Computed values

Task: estimate the DFT-PBE result for rutile O2V.
Answer: density of states within about 0.4 eV of the Fermi level 0.545 states/eV per atom, spin polarisation near the Fermi level 85.42 % and largest spin moment on one atom 1.051 μB

Task: estimate the DFT-PBEsol result for In substituting for Cd in SrCd (space group Pm-3m) (25% In).
Answer: density of states within about 0.4 eV of the Fermi level 0.652 states/eV per atom

Q: What does DFT-r2SCAN give for Ga substituting for Ni in Fe2CoNi2 (space group I4/mmm) (1 in 10)?
A: The density of states within about 0.4 eV of the Fermi level is 0.780 states/eV per atom, the spin polarisation near the Fermi level is -61.42 %, the net spin moment of the cell is 40.99 μB and the largest spin moment on one atom is 2.849 μB.

Task: estimate the DFT-PBE result for Ge2IrNiPd2 (space group P21/m).
Answer: density of states within about 0.4 eV of the Fermi level 0.394 states/eV per atom

Task: estimate the DFT-PBEsol result for the neutral nitrogen self-interstitial in rock-salt NZr (32-atom cell).
Answer: density of states within about 0.4 eV of the Fermi level 0.309 states/eV per atom

Task: estimate the DFT-PBEsol result for substitutional indium on the palladium site (next to 4 Li, 1 Mg, 3 Mn and 6 Pd) in Li2MgMnPd4 (space group R-3m) (6.25% In).
Answer: density of states within about 0.4 eV of the Fermi level 0.334 states/eV per atom, spin polarisation near the Fermi level -11.59 %, net spin moment of the cell 17.51 μB and largest spin moment on one atom 3.849 μB

Q: What does PW91 give for substitutional tungsten on the titanium site in CHf2N2Ti (space group I4mm) (1 in 5)?
A: The density of states within about 0.4 eV of the Fermi level is 0.310 states/eV per atom.

Task: estimate the DFT-PBEsol result for CHfN2Zr2 (space group P3m1).
Answer: density of states within about 0.4 eV of the Fermi level 0.297 states/eV per atom